DFT results

At the r²SCAN level, a 2D sheet of vanadium ditelluride (VTe2) shows a spin polarisation of the electronic states near the Fermi level of 64.32 %.

According to GGA-PBE, CdCo2O3 in #12 has a total magnetic moment per atom of 0.0 Bohr magnetons per atom.